rev-vdW-DF2 predicts that the cadmium tin oxide CdSnO2 (P4mm, No. 99) has an electron effective mass of 0.38 electron masses.
DFT (PBEsol) predicts that CCsNS (Pnma, No. 62) has an electron effective mass of 0.89 electron masses.
DFT (PBE) predicts that InGaAl2N4 (Pm) (-1% biaxial strain in the (001) plane) has an electron effective mass of 0.22 electron masses.
DFT (PBE) gives the magnesium cadmium zinc selenide MgCdZn2Se4 (P3m1, No. 156) an electron effective mass of 0.10 electron masses.